formula & space group & case & method & remark & result \\
\hline
(010) VCrH surface & Cm & 5.8 Å thick film & PBE & doubtful & film thickness t from the outermost nuclear positions 4.166 Å; minimum interatomic distance 1.801 Å \\
Cs$_{2}$AgAlCl$_{6}$ & Fm$\bar{3}$m & germanium on the aluminum site (Ge$_{Al}$), substituted fraction x = 1/4 & PBEsol & - & ΔE$_{sub}$ 2.85 eV \\
(100) orthorhombic ruthenium diboride surface & - & 8.5 Å thick film & PBE & - & DOS within ~0.2 eV of E$_{F}$ 0.292 states/eV per atom \\
Hf$_{5}$CN$_{4}$ & R$\bar{3}$m & - & PBEsol & doubtful & DOS within ~0.4 eV of E$_{F}$ 0.256 states/eV per atom \\
Sc$_{2}$InN$_{3}$ & Immm & neutral scandium-on-indium antisite (Sc$_{In}$), 30-atom cell, chemical potentials of the pure elements & LDA & doubtful: it includes the strain energy of another functional's geometry & formation energy E$_{f}$ -4.62 eV \\
W$_{3}$S$_{4}$Se$_{2}$ & Cm & freestanding sheet, layer count 1 & PBE+D3(BJ) & - & energy of cleavage 0.57 J/m2 \\
NbS (niobium monosulfide) & P$\bar{6}$m2 & (11$\bar{2}$0) facet, 6.5 Å thick film & PET-OMat-S (machine-learned potential) & - & surface energy per unit area 1.03 J/m2 \\
(001) monoclinic zirconia surface & - & 5.2 Å thick film & PBEsol & - & mean NN distance 1.983 Å; film thickness t from the outermost nuclear positions 4.463 Å; minimum interatomic distance 1.969 Å \\